Computed values

DFT (PBEsol) run on H diffusion along the Σ5 (001) twist grain boundary in fcc Rh (remark: the same calculation in r2SCAN missed its lab check) finished: Q along [310] (formation + migration) = 0.28 eV, Q along [-130] (formation + migration) = 0.28 eV, minimum activation energy over directions, referenced to bulk diffusion = -0.21 eV, difference between grain-boundary and bulk activation energies plus segregation energy (lowest-barrier direction) = -0.43 eV
DFT (PBEsol) run on diffusion of Ru through the fcc Cu lattice (remark: the same calculation in r2SCAN missed its lab check) finished: activation energy of diffusion, Ea, with any defect formation energy included = 2.56 eV